Computed values

## antiparallel two-layer stack with ZrSe2 below, SnSe2 above and atomic planes ordered AbC BaC from the bottom up, sites lettered from the bottom, anions in capitals, strained to a common lattice
HSE06-D3(BJ) on r²SCAN+rVV10 geometries results
remark: not checked against measurements
electrostatic potential offset between vacuum plateaus (top minus bottom): -47.3 mV

## surface reaction BH2OC(CF3)(CHC(CF3)(O))(ads) → hfac(ads) + BH2(ads) on Ir(211), hfac: hexafluoroacetylacetonate
harmonic transition-state theory on r²SCAN+rVV10//rev-vdW-DF2 results
remark: the same calculation in rev-vdW-DF2 missed its lab check on barriers; a bond is so stretched that an adsorbate may be little more than its pieces; a lower path, on which other bonds change too, may exist; the barrier may be far too high, as the path may not begin at the reactant's lowest pose; further bonds break past the saddle
log10 of the forward rate coefficient in s⁻¹ at 200 °C: 4.4
log10 of the forward rate coefficient in s⁻¹ at 300 °C: 5.9
log10 of the forward rate coefficient in s⁻¹ at 400 °C: 6.9

## amorphous indium zinc oxide with an atomic In:Zn ratio of 1:2, O atom (neighbours Zn at 2.11 Å (which has 4 O), In at 2.17 Å (4 O), In at 2.31 Å (6 O), In at 2.35 Å (6 O), In at 2.54 Å (4 O); 2.87 Å from the defect) at an O vacancy (charge +1; the missing O was bonded to 4 In; nearest metals In at 1.9 Å, In at 2.0 Å, In at 2.5 Å, Zn at 2.9 Å and In at 3.0 Å)
DFT-r2SCAN results
remark: not checked against measurements; a learned potential made the glass; it may ionize in a larger cell; this form is never the stable one in HSE06
isotropic component of the ¹⁷O hyperfine tensor: -86.0 MHz
principal ¹⁷O hyperfine coupling constant of smallest magnitude: -68.0 MHz
oxygen-17 principal hyperfine parameter A of intermediate magnitude: -68.0 MHz
¹⁷O HFC tensor principal value of greatest magnitude: -123 MHz

## bond scission of adsorbed W(C2H5)F that gives W(C2H5)* and F* on tungsten (110)
rev-vdW-DF2 results
remark: this method puts whole depositions too far uphill
energy of reaction with all species adsorbed separately: 0.82 eV